First-principles data

## Y₂Sc₂Cu₄O₄Te₃Se (space group I4mm)
SevenNet-0 (machine-learned potential) results
remark: doubtful: the cell and its end members may not have kept one structure
energy of mixing from YScCu2O2Se2 and YScCu2O2Te2 in the P4mm structure: 9.970 meV/atom

## Y₂Sc₂Cu₄O₄TeSe₃ (space group I4mm)
HSE06 results
remark: doubtful: it includes the strain energy of another functional's geometry
energy of mixing from YScCu2O2Se2 and YScCu2O2Te2 in the P4mm structure: 0.523 meV/atom